First-principles data

BaAl2I8 in P-4n2, (110) surface / r2SCAN meta-GGA (remark: perhaps lowered by a distortion) / surface energy: 0.12 J/m²
Li3CoH6 in C2/m, (001) slab, non-spin-polarized / r2SCAN meta-GGA / surface energy: 0.48 J/m²
NaYbScS3 in C2/m, (10-1) slab / r2SCAN meta-GGA / surface energy: 0.48 J/m²
strontium dibromide in Pnma, (100) slab / r2SCAN meta-GGA / surface energy: 0.15 J/m²
silver aluminium oxide in P6_3/mmc, (10-10) slab / r2SCAN meta-GGA / surface energy: 1.04 J/m²
Zr3O in P6222, (20-23) surface / DFT (PBEsol) / surface energy: 1.95 J/m²
Fe3ReO8 in P1, (001) surface / r2SCAN meta-GGA (remark: may be polar) / surface energy: 0.39 J/m²
PtBe in P213, (111) surface / r2SCAN meta-GGA / surface energy: 1.91 J/m²
RbCdInBi2 in P2/m, (101) slab / r²SCAN+rVV10 / surface energy: 0.36 J/m²
Mo5B3 in I4/mcm, (114) slab / r2SCAN meta-GGA / surface energy: 3.19 J/m²
RhPdSn in Pnma, (013) slab / r2SCAN meta-GGA / surface energy: 1.36 J/m²
PdTiO4 in I-4m2, (112) slab / r2SCAN meta-GGA / surface energy: 1.07 J/m²